Calculated properties

| Compound | System | Method | Remark | Result |
|---|---|---|---|---|
| monoclinic gallium oxide | F_O, at the 4i position with 3 Ga nearest neighbours at 1.91 Å on average | r²SCAN with HSE06 band edges | this method missed its lab check | upper limit of the stable charge-state range 1 e; minimum stable charge state 0.00 e |
| zinc-blende boron phosphide | F_P | DFT-HSE06 | - | upper limit of the stable charge-state range 1 e; minimum stable charge state -1 e |
| zinc-blende GeSi | Ba_Si | DFT-HSE06 | a further charge may be stable | upper limit of the stable charge-state range 0.00 e |
| bixbyite scandium oxide | P_Sc, lattice site of multiplicity 8 and Wyckoff letter a, bonded to 6 O, bond lengths averaging 2.12 Å | DFT-HSE06 | a further charge may be stable | upper limit of the stable charge-state range 2 e; minimum stable charge state 0.00 e |